DFT results

formula & space group & functional & theoretical band gap E$_g$ [eV] \\
\hline
monoclinic CaMn$_2$Bi$_2$ & P2$_1$/m, No. 11 & HSE06 & 0.4 \\
monoclinic MgPdSi & P2$_1$/c, No. 14 & r2SCAN & 0.0 \\